First-principles data

formula & symmetry & method & remark & result \\
\hline
F1 Pd1 S2 & C222$_{1}$ & SevenNet-0 (machine-learned potential) & - & formation energy -0.51 eV/atom \\
Li1 Rh1 S2 & P-3m1 & PET-MAD-S 1.6 (machine-learned potential) & without LO-TO splitting & maximum zone-center phonon frequency (no LO-TO splitting) 354 1/cm \\